{"compound": "low-density a-InGaZnO₄ (ρ = 4.75 g/cm³)", "system": "Ga atom (bonded to 4 O at 1.81 to 1.90 Å), defect-free, melt-quenched sample 2", "method": "DFT (r2SCAN)", "remark": "such values missed their lab check; a learned potential made the glass", "quadrupole coupling C_Q of ⁷¹Ga [MHz]": 16.3, "field-gradient asymmetry η": 0.55}